DFT results

Compound & Space group & Case & Theory & Result \\
\hline
monoclinic Fe$_2$CoPt$_2$Ni$_3$ & C2/m & - & RPBE & magnetic moment 1.27 μ_B/atom \\
Hf$_3$GeSe$_6$S$_2$ & - & free-standing 2D crystal & GGA-PBE & ⟨d$_{NN}$⟩ 2.604 Å; z$_{max}$ − z$_{min}$ of the atomic positions 3.154 Å; a 7.438 Å; mean bond length at the Ge site for 6-fold coordination 2.637 Å; mean bond length at the Hf site for 6-fold coordination 2.638 Å \\